Simulation summary

| Compound | Space group | Theory | Result |
|---|---|---|---|
| AgGa$_{5}$ | P4/mmm, no. 123 | r2SCAN | Bader partial charge averaged over Ag sites -0.14 e; Bader partial charge averaged over Ga sites 0.03 e |
| Pa2NiSi3 | Pmm2 | r2SCAN | interband part of Im ε(ω) at a photon energy of 3 eV 13; interband part of Im ε(ω) at a photon energy of 5 eV 11 |
| V$_{12}$AuSi$_{3}$ | Pmmm, no. 47 | r2SCAN | V 3d partial density of states at the Fermi level per eV per V atom 1.30; Au 5d partial density of states at the Fermi level per eV per Au atom 0.21; Si 3p partial density of states at the Fermi level per eV per Si atom 0.20 |
| Rb$_{2}$UO$_{2}$Cl$_{4}$ | C2/m, no. 12 | r2SCAN shifted to the HSE06 gap with spin–orbit coupling | E$_{onset}$ (direct absorption, α = 1/μm) 3.96 eV; calculated onset energy in excess of the band gap E$_{g}$ 0.16 eV; E$_{onset}$ (direct absorption, α = 10/μm) 4.34 eV; α$_{direct}$ at λ = 589 nm 0.00 per μm; maximum theoretical PV efficiency for a 0.5-micrometer-thick absorber (direct absorption only) 0.1 % |
| LaV$_{3}$O$_{9}$ | C222$_{1}$, no. 20 | r2SCAN | E$_{g}$ (r2SCAN, no SOC) 2.97 eV |
| Ac2MgIrO6 | P21/c | r2SCAN | first-neighbor distance r(Ir–O) 1.99 Å; first-neighbor distance r(Mg–O) 2.03 Å; first-neighbor distance r(Ac–O) 2.55 Å |
| Cs$_{5}$RbZnCoO$_{5}$ | Cm, no. 8 | r2SCAN+U+rVV10 | electron mass 7° off the [101] direction 0.43 mₑ; electron effective mass along [010] 0.45 mₑ; electron mass 4° off the [10$\bar{1}$] direction 0.59 mₑ |
| BaAuScS$_{3}$ | P2$_{1}$/m, no. 11 | r2SCAN | stiffness matrix element C$_{46}$ 1.5 GPa |